Simulation summary

## phenacite-type zinc germanate
HSEsol results
computed least direct gap: 4.07 eV
experiment: band gap = 4.68 eV